Simulation summary

With r²SCAN+SOC, we obtain for Mg2AuZn3 [R-3m] a density of states within about 0.4 eV of the Fermi energy of 0.237 states/eV per atom. With DFT-PBEsol, we obtain for a neutral Ca-on-Sr antisite defect (Ca_Sr) in SrCaAuSi3 [Fmmm] (simulation box of 24 atoms) a density of states within about 0.4 eV of the Fermi energy of 0.239 states/eV per atom. With MS0, we obtain for Hg on the Al site (Hg_Al) in CsCl-type iron monoaluminide (doped with 25% mercury) (remark: doubtful: the cells may be in different spin or electronic states, so their differences needn't come from the stated change) a density of states within about 0.4 eV of the Fermi energy of 0.983 states/eV per atom and a spin polarization near EF of -70.63 %. Calculations on Sn on the Mg site (Sn_Mg) in MgNi2AuN [P4/mmm] (1-in-6 replacement) with DFT-HSE06 yield a density of states within about 0.4 eV of the Fermi energy of 0.312 states/eV per atom. With TASK, we obtain for In substituting for Si in Mn5Si3-type Zr5Si3 [P63/mcm] (1 in 12) a density of states within about 0.4 eV of the Fermi energy of 0.435 states/eV per atom. Calculations on Li substituting for Au in Nb6RuAu [Pm-3] (1 in 4) with DFT-PBEsol yield a density of states within about 0.4 eV of the Fermi energy of 0.805 states/eV per atom. With DFT-HSE06, we obtain for a neutral vacancy on the W sublattice (V_W) (next to 4 Mo, 4 Ni and 4 W) in W3Mo3Ni2 [P4mm] (simulation box of 32 atoms) a density of states within about 0.4 eV of the Fermi energy of 0.677 states/eV per atom. With DFT-HSE06, we obtain for a neutral vacancy on the Sr sublattice (V_Sr) in Sr6Ga5N [R-3c] (simulation box of 24 atoms) a density of states within about 0.4 eV of the Fermi energy of 0.320 states/eV per atom. Calculations on Sn3Te4 [R-3m] with DFT-HSE06 yield a density of states within about 0.4 eV of the Fermi energy of 0.422 states/eV per atom. Calculations on Ta3VCr2Co2 [I4mm] with DFT-r2SCAN yield a density of states within about 0.4 eV of the Fermi energy of 0.902 states/eV per atom and a Ta2CrCo–V2CrCo mixing energy (P4/mmm endmembers as reference) of 43.16 meV/atom. Calculations on Cd substituting for V in V2SiO5 [I41/amd] (1 in 8) with DFT-PBEsol (remark: doubtful: the moment doesn't fit the electron count, so bands are partly filled on this k-mesh) yield a density of states within about 0.4 eV of the Fermi energy of 0.547 states/eV per atom, a spin polarization near EF of 77.32 %, a total spin moment per cell of 11.22 μ_B and a max. atomic spin moment ms of 1.458 μ_B. With DFT-HSE06, we obtain for Se on the C site (Se_C) (site 2 of 5) in Zr2Ta2MoC5 [Imm2] (1-in-15 replacement) a density of states within about 0.4 eV of the Fermi energy of 0.258 states/eV per atom.